Simulation summary

r²SCAN predicts that Gd2Co7-type Th$_{2}$Co$_{7}$ has a Bader partial charge averaged over Th sites of 1.38 e and a Bader partial charge averaged over Co sites of -0.39 e. r2SCAN+rVV10 gives C$_{14}$H$_{14}$CuN$_{4}$O$_{6}$ in P$\bar{1}$, no. 2 a Bader partial charge averaged over Cu sites of 1.29 e, a Bader partial charge averaged over C sites of 0.72 e, a Bader partial charge averaged over O sites of -1.19 e, a Bader partial charge averaged over N sites of -1.30 e and a Bader partial charge averaged over H sites of 0.07 e. r²SCAN predicts that TlH$_{2}$AsO$_{4}$ in I$\bar{4}$2d, no. 122 has a Bader partial charge averaged over Tl sites of 0.86 e, a Bader partial charge averaged over H sites of 0.66 e, a Bader partial charge averaged over As sites of 2.82 e and a Bader partial charge averaged over O sites of -1.25 e. r2SCAN+rVV10 predicts that Cd2InBi5 in Cm has a Bader partial charge averaged over Cd sites of 0.13 e, a Bader partial charge averaged over In sites of 0.20 e and a Bader partial charge averaged over Bi sites of -0.09 e. r²SCAN gives Sc$_{4}$RhIn$_{3}$ in P4/mmm, no. 123 a Bader partial charge averaged over Sc sites of 1.37 e, a Bader partial charge averaged over Rh sites of -1.85 e and a Bader partial charge averaged over In sites of -1.20 e. r2SCAN+U predicts that Ba$_{3}$Fe$_{2}$IrO$_{9}$ in P6$_{3}$mc, no. 186 has a Bader partial charge averaged over Ba sites of 1.61 e, a Bader partial charge averaged over Fe sites of 1.87 e, a Bader partial charge averaged over Ir sites of 2.17 e and a Bader partial charge averaged over O sites of -1.20 e. r²SCAN predicts that Cu$_{2}$Au$_{8}$Ge in Immm, no. 71 has a Bader partial charge averaged over Cu sites of 0.40 e, a Bader partial charge averaged over Au sites of -0.17 e and a Bader partial charge averaged over Ge sites of 0.53 e. r2SCAN+U gives AcInPuO$_{6}$ in P$\bar{3}$1c, no. 163 a Bader partial charge averaged over In sites of 1.97 e, a Bader partial charge averaged over Ac sites of 2.41 e, a Bader partial charge averaged over Pu sites of 2.67 e and a Bader partial charge averaged over O sites of -1.18 e. r²SCAN predicts that La6MoO12 in R-3 has a Bader partial charge averaged over La sites of 2.13 e, a Bader partial charge averaged over Mo sites of 2.87 e and a Bader partial charge averaged over O sites of -1.31 e. r²SCAN gives GdAg$_{2}$Zn$_{3}$ in P6/mmm, no. 191 a Bader partial charge averaged over Gd sites of 1.55 e, a Bader partial charge averaged over Ag sites of -0.62 e and a Bader partial charge averaged over Zn sites of -0.11 e. r²SCAN gives Sc$_{3}$PtO in Cmcm, no. 63 a Bader partial charge averaged over Sc sites of 1.48 e, a Bader partial charge averaged over Pt sites of -2.74 e and a Bader partial charge averaged over O sites of -1.55 e. r²SCAN gives Sr2Pt3Al9 in Cmcm a Bader partial charge averaged over Sr sites of 1.20 e, a Bader partial charge averaged over Pt sites of -4.36 e and a Bader partial charge averaged over Al sites of 1.19 e. r²SCAN predicts that K2Tl2PtO6 in C2/m has a Bader partial charge averaged over K sites of 0.86 e, a Bader partial charge averaged over Tl sites of 1.46 e, a Bader partial charge averaged over Pt sites of 1.63 e and a Bader partial charge averaged over O sites of -1.04 e. r²SCAN predicts that YNb$_{2}$N$_{4}$ in Cmcm, no. 63 has a Bader partial charge averaged over Y sites of 2.03 e, a Bader partial charge averaged over Nb sites of 2.32 e and a Bader partial charge averaged over N sites of -1.67 e. r2SCAN+U predicts that Mn$_{5}$SnO$_{8}$ in C2, no. 5 has a Bader partial charge averaged over Mn sites of 1.64 e, a Bader partial charge averaged over Sn sites of 2.36 e and a Bader partial charge averaged over O sites of -1.32 e. r²SCAN predicts that BaAuPuS$_{3}$ in Cmcm, no. 63 has a Bader partial charge averaged over Ba sites of 1.50 e, a Bader partial charge averaged over Au sites of -0.07 e, a Bader partial charge averaged over Pu sites of 1.79 e and a Bader partial charge averaged over S sites of -1.07 e. r²SCAN gives Hf2Fe5GeB2 in P4/mbm a Bader partial charge averaged over Hf sites of 1.59 e, a Bader partial charge averaged over Fe sites of -0.19 e, a Bader partial charge averaged over Ge sites of -0.45 e and a Bader partial charge averaged over B sites of -0.89 e. r²SCAN gives NiB in Pnma, no. 62 a Bader partial charge averaged over Ni sites of 0.27 e and a Bader partial charge averaged over B sites of -0.27 e. r²SCAN gives YbIrSi in Pnma, no. 62 a Bader partial charge averaged over Yb sites of 1.45 e, a Bader partial charge averaged over Ir sites of -1.73 e and a Bader partial charge averaged over Si sites of 0.28 e. r²SCAN gives Hf$_{2}$ZrSi$_{2}$ in P4/mbm, no. 127 a Bader partial charge averaged over Hf sites of 1.18 e, a Bader partial charge averaged over Zr sites of 1.02 e and a Bader partial charge averaged over Si sites of -1.70 e. r2SCAN+rVV10 gives C$_{10}$H$_{12}$CdO$_{8}$ in C2/c, no. 15 a Bader partial charge averaged over Cd sites of 1.40 e, a Bader partial charge averaged over H sites of 0.27 e, a Bader partial charge averaged over C sites of 0.52 e and a Bader partial charge averaged over O sites of -1.24 e. r2SCAN+rVV10 gives InSnO$_{2}$F in P4mm, no. 99 a Bader partial charge averaged over In sites of 1.99 e, a Bader partial charge averaged over Sn sites of 1.44 e, a Bader partial charge averaged over O sites of -1.31 e and a Bader partial charge averaged over F sites of -0.82 e. r2SCAN+rVV10 predicts that C$_{7}$H$_{6}$BrNO in P2$_{1}$2$_{1}$2$_{1}$, no. 19 has a Bader partial charge averaged over C sites of 0.08 e, a Bader partial charge averaged over H sites of 0.17 e, a Bader partial charge averaged over O sites of -0.79 e, a Bader partial charge averaged over N sites of -0.68 e and a Bader partial charge averaged over Br sites of -0.10 e. r²SCAN gives Sr$_{2}$Ir$_{3}$PtGe$_{4}$ in P$\bar{4}$m2, no. 115 a Bader partial charge averaged over Sr sites of 1.41 e, a Bader partial charge averaged over Ir sites of -1.08 e, a Bader partial charge averaged over Pt sites of -0.82 e and a Bader partial charge averaged over Ge sites of 0.31 e. r2SCAN+U gives Li$_{2}$NpSnBr$_{8}$ in P$\bar{1}$, no. 2 a Bader partial charge averaged over Li sites of 0.90 e, a Bader partial charge averaged over Np sites of 2.17 e, a Bader partial charge averaged over Sn sites of 1.23 e and a Bader partial charge averaged over Br sites of -0.65 e. r²SCAN gives SrRh$_{3}$Ge$_{2}$ in Imma, no. 74 a Bader partial charge averaged over Sr sites of 1.40 e, a Bader partial charge averaged over Rh sites of -0.59 e and a Bader partial charge averaged over Ge sites of 0.19 e. r2SCAN+rVV10 predicts that Ca5AgCl12 in C2/m has a Bader partial charge averaged over Ag sites of 0.87 e, a Bader partial charge averaged over Ca sites of 1.59 e and a Bader partial charge averaged over Cl sites of -0.74 e. r2SCAN+rVV10 gives CsRbNaP in P$\bar{3}$m1, no. 164 a Bader partial charge averaged over Cs sites of 0.60 e, a Bader partial charge averaged over Rb sites of 0.66 e, a Bader partial charge averaged over Na sites of 0.76 e and a Bader partial charge averaged over P sites of -2.02 e. r²SCAN predicts that Fe$_{3}$Al in R$\bar{3}$m, no. 166 has a Bader partial charge averaged over Fe sites of -0.30 e and a Bader partial charge averaged over Al sites of 0.91 e. r2SCAN+rVV10 predicts that BaCuBi$_{2}$ in Cmcm, no. 63 has a Bader partial charge averaged over Ba sites of 1.27 e, a Bader partial charge averaged over Cu sites of -0.15 e and a Bader partial charge averaged over Bi sites of -0.56 e. r²SCAN gives Ta$_{7}$Mo in Pmmm, no. 47 a Bader partial charge averaged over Ta sites of 0.09 e and a Bader partial charge averaged over Mo sites of -0.65 e. r²SCAN predicts that Ti$_{4}$Sn$_{2}$N in I4/mmm, no. 139 has a Bader partial charge averaged over Ti sites of 1.22 e, a Bader partial charge averaged over Sn sites of -1.45 e and a Bader partial charge averaged over N sites of -1.97 e.